Calculated properties

At the r2SCAN molecular dynamics level, the recoil ejection of Cl from the surface of (100) germanium substrate, originally bare with buckled dimers in a p(2×2) pattern, that has taken up 1.6 × 10¹⁴ Cl atoms cm⁻² (single trajectory, topmost Cl bonded to 1 surface Ge atom and given 4.011 eV of kinetic energy along the outward normal, 1.28 nm² supercell, T = 0 K) shows a rise of the Cl (at 13.16 fs) of 0.58 Å, a rise of the Cl (at 24.93 fs) of 1.03 Å, a rise of the Cl (at 42.28 fs) of 1.55 Å, a rise of the Cl (at 64.3 fs) of 2.07 Å and a rise of the Cl (at 90.46 fs) of 2.58 Å.